Calculated properties

BaIrO4 (space group P-1), neutral O vacancy by r2SCAN -> change of the net moment by a vacancy 2 μB
Ag7Cr4O16 (space group R-3m), neutral Ag vacancy by r2SCAN -> change of the net moment by a vacancy 0.00 μB
MnNiAl2 (space group P4/mmm), neutral Mn vacancy by r2SCAN -> change of the net moment by a vacancy -2.72 μB
La2OsO5 (space group I4/m), neutral O vacancy by PBEsol -> change of the net moment by a vacancy 0.00 μB
TaSbO5 (space group Cc), neutral O vacancy by HSE06 -> change of the net moment by a vacancy 0.00 μB
gallium monoxide (space group Pbca), neutral Ga vacancy by r2SCAN -> change of the net moment by a vacancy 0.00 μB
MgAl2SiN4 (space group Pc), neutral N vacancy by r2SCAN -> change of the net moment by a vacancy 1 μB
Cu2Cd2Zn5GeS10 (space group C2), neutral Cd vacancy by r2SCAN+rVV10 -> change of the net moment by a vacancy 0.00 μB